Within HSE06 on r2SCAN geometries, an O atom (bonded to 1 In and 2 Ga; 3.22 Å from the defect) at an O vacancy (charge 0; the missing O was bonded to 1 Ga and 3 Zn; nearest metals Ga at 1.6 Å, Zn at 1.7 Å, Zn at 2.5 Å, Zn at 2.6 Å and Zn at 3.7 Å) in a-InGaZnO4 at a low density of 5.24 g/cm³ (remark: such values missed their lab check; a learned potential made the glass) is found to have a quadrupole coupling C_Q of ¹⁷O of 5.40 MHz.